Computed values

| compound | space group | functional | G [GPa] | elastic modulus (E) [GPa] |
|---|---|---|---|---|
| In5 Se6 | No. 12 | r2SCAN+rVV10 | 26 | 68 |
| B1 Os3 Pa1 | No. 194 | r2SCAN | 127 | 329 |
| TaSi2N4 | P63/mmc | r2SCAN | 81.2 | 195 |
| O1 Sn1 | No. 31 | r2SCAN+rVV10 | 15 | 37 |
| N1 Th1 | No. 194 | r2SCAN | 41 | 113 |
| Ba1 Bi2 Ca1 In4 Sb2 | No. 166 | r2SCAN+rVV10 | 21 | 54 |
| B1 Pd6 | No. 15 | r2SCAN | 43 | 119 |
| Fe4 Li1 N4 | No. 215 | r2SCAN | 70 | 182 |
| O5 W2 | No. 10 | r2SCAN+U | 80 | 214 |
| Li2PtCu | F-43m | r2SCAN | 32.4 | 86.9 |
| WB4 | Immm | r2SCAN | 262.9 | 611 |
| Br4 C1 Cs5 | No. 2 | r2SCAN | 7 | 17 |
| Ni5 O24 Sr15 | No. 47 | r2SCAN | 66 | 166 |
| N1 Ti3 | No. 182 | r2SCAN | 77 | 201 |
| La3 Mn2 N6 | No. 139 | PBEsol | 78 | 202 |
| Sr3As4O12Br2 | P-3 | r2SCAN+rVV10 | 28 | 71 |